First-principles data

| compound | space group | case | method | remark | calculated band gap E$_g$ [eV] | measured |
|---|---|---|---|---|---|---|
| CsBa$_2$PCl$_2$ | P$\bar{6}$m2 | - | GW (G₀W₀@LDA) | - | 2.2 | - |
| K$_2$SbNbO$_6$ | P4/mmm | - | HSE06@PBE | - | 2.2 | - |
| LaScNiO$_4$ | I4mm | - | LAK | - | 0.0 | - |
| Y$_3$BiO$_4$Se$_2$ | Amm2 | +0.5% isotropic strain within the (010) plane | r2SCAN | doubtful: the k-points may have missed a band edge, or a crossing of bands | 2.1 | - |
| SrBaTi₂O₆ | P4/mmm | on the lattice of SrBaHf2O6 | AM05 | - | 1.5 | Ba0.5Sr0.5TiO3 (alloy, Pm-3m): optical gap 3.2 eV (film, spin-coated at 8000 rpm on Si, annealed at 850 C, Tauc plot from reflectance) |
| ordered Al$_{0.5}$Ga$_{0.5}$Sb | P4/mmm | - | HSE03+SOC | - | 0.0 | - |
| W$_3$C (tritungsten carbide) | Pnma | - | rev-vdW-DF2 | - | 0.0 | - |
| ordered In$_{0.25}$Al$_{0.75}$P$_{0.5}$As$_{0.5}$ | Pmm2 | - | PBEsol+D3 | - | 1.1 | - |
| CdZnTe2 | P3m1 | -0.75% uniaxial strain along [11-20] | PBE0@PBE | - | 2.3 | - |
| Ba$_2$TiSnO$_6$ | Pmm2 | - | r2SCAN | - | 2.7 | - |
| Ce$_3$HfO$_8$ | P4/mmm | - | PBE | - | 1.8 | - |
| ordered Hf$_{0.5}$Zr$_{0.5}$Se$_2$ | C2/m | - | PBE+D3(BJ) | doubtful: the gap is so narrow that the bands may be crossed or inverted | 0.1 | - |